First-principles data

YSc6Se8 (space group I4/mmm) / DFT-LDA / DOS near E_F (about ±0.4 eV) 0.555 states/eV per atom
Nb3B2 (space group P4/mbm) / hybrid DFT (HSE06) / DOS near E_F (about ±0.4 eV) 0.238 states/eV per atom
Ni₅GeAs (space group P4/mmm), neutral As self-interstitial (Asᵢ), 28-atom cell / hybrid DFT (HSE06) / DOS near E_F (about ±0.4 eV) 0.420 states/eV per atom
InAuPt₆ (space group P4/mmm), Ga-on-Pt substitution (Ga_Pt) (next to 4 Au and 8 Pt), 1 in 24 / WC / DOS near E_F (about ±0.4 eV) 0.847 states/eV per atom
A15 AuTa₃, Sn-on-Au substitution (Sn_Au), 1 in 16 / r2SCAN+SOC / DOS near E_F (about ±0.4 eV) 0.994 states/eV per atom
Ir₉ZrHf₂ (space group P4/mmm), Pd-on-Ir substitution (Pd_Ir) (site 3 of 4), 5.56% Pd / DFT (PBEsol) / DOS near E_F (about ±0.4 eV) 0.711 states/eV per atom
Ba2AuZn3 (space group Fmmm) / r2SCAN+SOC / DOS near E_F (about ±0.4 eV) 0.686 states/eV per atom
In₁₅YP₁₆ (space group Im3̄m) / DFT-LDA / DOS near E_F (about ±0.4 eV) 0.502 states/eV per atom
Ta3NbRh12 (space group Im-3m) / DFT (r2SCAN) / DOS near E_F (about ±0.4 eV) 0.566 states/eV per atom / energy relative to the composition-weighted average of TaRh₃ and NbRh₃ in their Pm3̄m forms 0.593 meV/atom
Ca2AuAg (space group Fm-3m), Pb substituting for Au, 1 in 8 / hybrid DFT (HSE06) / DOS near E_F (about ±0.4 eV) 0.500 states/eV per atom
In4N3P (space group P3m1), Ga substituting for In (site 2 of 4), 1 in 16 / DFT (r2SCAN) / DOS near E_F (about ±0.4 eV) 0.076 states/eV per atom
TaNb2AlB8 (space group P6/mmm) / DFT-LDA / DOS near E_F (about ±0.4 eV) 0.250 states/eV per atom